DFT results

Compound & Space group & Theory & Result \\
\hline
TaCrMn & Imma & DFT-r2SCAN & computed bandgap energy 0.00 eV \\
Ba2Pt2Cu & Immm & DFT-r2SCAN & computed bandgap energy 0.00 eV \\
W$_{2}$Mn$_{3}$Si & P6$_{3}$/mmc & DFT-r2SCAN & imaginary part of the interband dielectric function at 0.5 eV 107; imaginary part of the interband dielectric function at 0.75 eV 72; imaginary part of the interband dielectric function at 1 eV 44; imaginary part of the interband dielectric function at 1.25 eV 41; imaginary part of the interband dielectric function at 1.5 eV 36; imaginary part of the interband dielectric function at 2 eV 30 \\
BaBe$_{2}$CoF$_{8}$ & C2/m & r2SCAN+U & magnetic moment per atom 0.25 μ_B/atom \\